crystal  space group  case  functional  remark  result
BaO4PbV  No. 63  -  r²SCAN+rVV10  doubtful: it includes the strain energy of another functional's geometry  formation energy -2.43 eV atom⁻¹
monoclinic Cu2S3Si  No. 9  (010) slab, thickness t = 11.0 Å  HSE06  -  electron affinity χ 4.47 eV
As2Ga3P  No. 6  neutral As vacancy (site 4 of 4), 24-atom supercell, referenced to the pure elements  BEEF-vdW  -  ΔEf 2.67 eV
IrTa  -  (101)-oriented slab, thickness ≈ 11 Å, indexed as {210} in the underlying cubic cell  r²SCAN  -  mean density of states in a window of roughly ±0.2 eV centred on EF 0.748 states/eV per atom
Ba3O9Pb2Sc  No. 164  Cd incorporated on the Pb sublattice, on 1 of 4 sublattice sites  r²SCAN+rVV10  -  substitution energy E_sub 2.67 eV
Fe8Si  No. 139  (101) slab, thickness t = 9.3 Å  LDA  -  E_vac − EF 4.61 eV
La2PAs  R-3m  -  HSE06  doubtful: the gap is so narrow that the bands may be crossed or inverted  computed bandgap energy 0.07 eV
Pd2V3  No. 139  neutral vanadium vacancy (8-fold site), 25-atom host supercell  TM  -  mean density of states in a window of roughly ±0.4 eV centred on EF 0.918 states/eV per atom
Cd8S6SeTe  No. 160  neutral Cd vacancy (site 7 of 8), 48-atom supercell, referenced to the pure elements  r²SCAN+D3(BJ)-ATM  doubtful: it includes the strain energy of another functional's geometry  ΔEf 4.23 eV
GeKTe3  No. 2  (001) slab, thickness t = 13.0 Å  LDA  -  electron affinity χ 3.49 eV
As4Cd2Ge  No. 62  Bi incorporated on the As sublattice (3-fold site), on 1 of 16 sublattice sites  LDA  doubtful: the k-points may have missed a band edge, or a crossing of bands  computed gap between the highest occupied and lowest unoccupied levels 0.139 eV
Se4SnZr  No. 44  2D sheet, thickness of 2 layers  vdW-DF2  doubtful  ionization potential 6.01 eV
Au2Nb  No. 191  (11-20) slab, thickness t = 6.9 Å  HISS  -  computed bandgap energy 0.00 eV
AgAlSe2O8  C2/m  -  HSE06  doubtful: two programs disagree under PBEsol  computed bandgap energy 3.89 eV
CaCu2Ge2Y  No. 164  -  HISS  -  mean density of states in a window of roughly ±0.2 eV centred on EF 0.317 states/eV per atom
Ag2GeK2S4  No. 70  (001) slab, thickness t = 20.7 Å  r²SCAN  -  surface energy per unit area 0.23 J/m²